Compound  Symmetry  System  Functional  Remark  Result
Ga4N2PAs  Cm  (010) surface, 8.8 Å film  DFT-r2SCAN  -  CBM depth below vacuum 4.47 eV
rhombohedral Ir4Ni  #166  (10-11) surface plane, 9.3 Å thick film  r²SCAN+rVV10  -  work function φ 5.29 eV
paolovite (Pd2Sn)  -  -  DFT-PBEsol  -  N(E) within ~0.4 eV of EF 0.354 states/eV per atom
monoclinic ScIn2GaO6  #8  -  DFT-r2SCAN  -  length of lattice vector a 11.57 Å; b 3.193 Å; unit-cell parameter c 6.864 Å
tetragonal Sr2CaAu2  #127  neutral gold monovacancy (V_Au), 40-site supercell  DFT-PBEsol  -  N(E) within ~0.4 eV of EF 0.600 states/eV per atom
ZrAg5  C2/m  (110) surface, 11.0 Å film  DFT-HSE06  doubtful: it includes the strain energy of another functional's geometry  surface energy γ 1.23 J m-2
tetragonal MnFe9Co2  #123  neutral iron monovacancy (V_Fe) (site 4 of 4), 24-site supercell  DFT-PBEsol  -  N(E) within ~0.4 eV of EF 1.062 states/eV per atom; spin polarisation in the vicinity of the Fermi level 13.41 %; M_tot per cell 47.1 Bohr magnetons; maximum local spin moment 2.555 Bohr magnetons
Sr2FeReO6  I4/m  (100) surface, 11.0 Å film  r²SCAN+rVV10  doubtful: it includes the strain energy of another functional's geometry  surface energy γ 1.47 J m-2
MgLa4N  P-1  -  DFT-HSE06  -  N(E) within ~0.4 eV of EF 0.825 states/eV per atom
monoclinic HfZr2VTe8  #10  neutral tellurium monovacancy (v_Te) (site 2 of 4), vs. pure elements, 24 atoms/cell  r²SCAN+D3(BJ)  -  formation energy E_f 3.07 eV
Pt2Ni5  I4/mmm  -  MEAM (force field)  without LO-TO splitting  ω_max(Γ) 292 cm⁻¹
cubic Hf6Ga2N  #225  -  DFT-PBEsol  -  theoretical E_gap 0.00 eV
cubic Co11Si5  #221  -  SCAN+rVV10  doubtful: it includes the strain energy of another functional's geometry  E_form -0.38 eV/atom
orthorhombic ZnInPO  #26  -  SevenNet-l3i5 (machine-learned potential)  -  θD from elastic constants 275.3 K
orthorhombic Ca2LaIr  #62  -  PET-MAD-S 1.6 (machine-learned potential)  -  bulk modulus 33 GPa
monoclinic Hg3SSe2  #9  (010) surface plane, 19.3 Å thick film  HSEsol  -  theoretical direct gap Eg,dir 0.567 eV